Compound  Space group  Case  Theory  Remark  Result  lab value
Au6Cu3Ga2  P-1  -  MACE-MPA-0 (machine-learned potential)  -  formation energy per atom -0.08 eV atom⁻¹  -
PbO  P212121  indium incorporated on the lead sublattice (site 2 of 2), substitution level 1/16  vdW-DF2  -  total spin moment m_s of the cell 1 Bohr magnetons; largest on-site spin moment 0.422 Bohr magnetons  -
NaBaHgBi  F-43m  -  optB88-vdW  -  calculated maximum gap around the Fermi energy 0.727 eV; calculated energy gap between occupied and unoccupied states 0.727 eV  -
ordered Ba0.5Sr0.5WO4  I-4m2  -  r²SCAN+rVV10  doubtful  directionally averaged hole effective mass (harmonic mean) 2.617 m0  -
Mg2YPd5  I4/mmm  tin incorporated on the magnesium sublattice, substitution level 1/8  r²SCAN+rVV10  doubtful: it includes the strain energy of another functional's geometry  ΔE_sub -0.12 eV  -
PdNi  -  (11-20) film, about 8 Å thick  DFT (r2SCAN)  -  WF 4.57 eV  -
WAlN2  P3m1  -  MS-PBEl  -  N(E) within ~0.4 eV of E_F 0.245 states/eV per atom  -
HfRuFeGa  F-43m  (110) surface, 4.3 Å film  HISS  doubtful: it includes the strain energy of another functional's geometry  surface formation energy 1.40 J/m2  -
MnCoGe  P63/mmc  vanadium incorporated on the manganese sublattice, doped with 25% vanadium  DFT (PBEsol)  doubtful  N(E) within ~0.4 eV of E_F 0.867 states/eV per atom; spin polarisation of the electronic states near the Fermi level -14.51 %; total spin moment m_s of the cell 7.948 Bohr magnetons; largest on-site spin moment 2.656 Bohr magnetons  -
V2Co2Zn  P4/mbm  neutral V-on-Zn antisite, 30-atom cell, from the pure elements  PET-OMat-S (machine-learned potential)  -  E_form 0.66 eV  -
cubic CdSe  F-43m  platinum incorporated on the cadmium sublattice, substitution level 1/16  DFT (LDA)  -  calculated maximum gap around the Fermi energy 0.259 eV; calculated energy gap between occupied and unoccupied states 0.000 eV  undoped CdSe (sphalerite, F-43m): band gap = 1.7 eV (300 K, direct)
PtAg4  R-3m  -  DFT (r2SCAN)  -  lattice parameter a 2.846 angstrom; unit-cell parameter c 35.61 angstrom  -
vacancy-ordered double perovskite Cs2SnBr6(111)  Fm-3m  18.7 Å thick  PBE0@PBE  -  calculated electronic band gap 3.36 eV  -
La2Pt4Al3Si  P-4m2  neutral lanthanum monovacancy, supercell size: 30 atoms, reference: pure elements  DFT (PBEsol)  -  E_form 4.34 eV  -
Ti3Ir2Zn3  P-62m  -  hybrid DFT (HSE06)  -  N(E) within ~0.2 eV of E_F 0.442 states/eV per atom  -
YScPt  P-62m  (10-10) surface, 12.2 Å film  DFT (r2SCAN)  -  calculated electronic band gap 0.00 eV  -